Calculated properties

Task: estimate the r²SCAN result for a substitutional C impurity next to a substitutional Te impurity in elemental silicon (charge 0, C3v symmetry).
Answer: mean C–Si distance over 3 neighbors of the defect C atom in a 64-site cell with one k-point 1.880 angstrom and total spin moment m_spin 0 Bohr magnetons